Computed values

low quartz (silicon dioxide), P_Si center, charge 0, spin 1/2, about C2 symmetry | DD-PBE0 on HSE06 geometries (remark: this charge is never the stable one) | total oxygen spin population: 0.45 electrons | total phosphorus spin population: 0.54 electrons | total silicon spin population: 0.01 electrons
wurtzite zinc(II) oxide, V_Zn center, charge 0, spin 1, about Cs symmetry | PBEsol on HSE06 geometries | total oxygen spin population: 1.72 electrons | total zinc spin population: 0.28 electrons